Simulation summary

| compound | space group | system | functional | max. long-lived d moment (PM state) [μB] | maximum instantaneous local moment of a d shell [μB] |
|---|---|---|---|---|---|
| Hf3TiBi2P2 | P3m1 | O substituting for P (next to 3 Hf and 3 Ti), 25% O | PBEsol+DMFT | 0.368 | 1.656 |